Calculated properties

Measurements on unstrained BN (α, hexagonal, P-6m2) find a = 2.504, c = 6.661 Å. rev-vdW-DF2 predicts that boron nitride (BN) (P-6m2) (biaxially strained by -1.6% in the (0001) plane) (remark: doubtful) has a lattice constant c of 6.471 Å.